Simulation summary

Task: estimate the GGA-PBE result for rhombohedral MgZnSiGeO<sub>6</sub> [R3, no. 146] (-1.5% equibiaxial strain in (0001)).
Answer: a-axis lattice constant 4.836 Å, c-axis length 14.02 Å, density 5.025 g/cc, avg. NN distance r<sub>NN</sub> 1.850 Å, shortest Ge–X distance (X in the first shell) 1.863 Å and longest Ge–neighbour distance in the first coordination sphere 1.954 Å

Q: What does GW (G0W0 from PBE) give for rhombohedral gallium orthoborate [R-3c, no. 167] (same cell size and shape as AlBO<sub>3</sub>)?
A: The computed E<sub>g</sub> is 7.63 eV.

Q: What does GGA-PBEsol give for a freestanding sheet of Mo2ReS3Se3 (remark: doubtful)?
A: The workfunction is 4.06 eV.

Task: estimate the GGA-PBEsol result for rhombohedral Cd<sub>3</sub>HgSTe<sub>3</sub> [R3m, no. 160].
Answer: computed E<sub>g</sub> 0.26 eV